orthorhombic La2GaSiH3 (Amm2, orthorhombic)
functional: DFT-r2SCAN
volume per atom: 16 A^3/atom

Lu2(BO3)F3 (R32)
functional: DFT-HSE06
volume per atom: 13 A^3/atom

rhombohedral Th2TcAl3 (R-3m, rhombohedral)
functional: DFT-r2SCAN
volume per atom: 20 A^3/atom

hexagonal Ta3Nb3BeSn2 (P-62m, hexagonal)
functional: DFT-r2SCAN
volume per atom: 18 A^3/atom